DFT results

Crystal & Space group & Case & Functional & Remark & Result \\
\hline
Ti₄AlN₂S & P-6m2 & in the Ti₄AlC₂S lattice & r2SCAN meta-GGA & - & resistivity from phonons at 300 K (in the basal plane) 32.06 μΩ cm; resistivity from phonons at 300 K (along c) 79.43 μΩ cm; electron-phonon coupling constant λ 0.516; electrons' mean free path at 300 K 3.883 nm \\
Sr₂GeSe₄ & P2₁/m & - & DFT (PBEsol) & doubtful & mean electronic relative permittivity 6.511; long-wavelength refractive index (mean over directions) 2.552 \\
Mg2Zn2S3Se & P3m1 & - & r2SCAN meta-GGA & - & lowest optical phonon at the zone centre (negative if imaginary) 43.66 cm⁻¹; mean electronic relative permittivity 4.735; long-wavelength refractive index (mean over directions) 2.176; birefringence (extraordinary less ordinary index) -0.034 \\
P₄SeS & P-1 & - & r2SCAN+D4+SOC & doubtful: it includes the strain energy of another functional's geometry & energy of formation 0.0 eV/atom \\
Cu₃NbSe₂Te₂ & Cmm2 & - & DFT (PBEsol) & without LO-TO splitting & top optical phonon 308 cm-1 \\
TaNbMoNi & F-43m & in the TaNbMoRh lattice & MS2 & - & net moment 0.3 μB/atom \\
Cs₃RbAu₂Sb₂ & Pm & - & vdW-DF-cx & - & calculated smallest direct gap 1.086 eV \\
L12 VRh₃ & - & +1.5% axial strain along [111] at fixed cross-section & HSE06 hybrid DFT & - & calculated band gap 0.0 eV \\